First-principles data

reaction Ru(EtCp)* + O* → Ru(cyclo[C(CHCH3)CHCHCHCH])* + OH* on Ru(10-11) by harmonic transition-state theory on RPBE//rev-vdW-DF2 (remark: an adsorbate's ring lies on the surface, and has nearly left its metal; the barrier may be too low, as DFT didn't follow the whole path) -> common logarithm of the rate constant of the back reaction in s⁻¹ per site, at 300 °C and unit coverages 8.0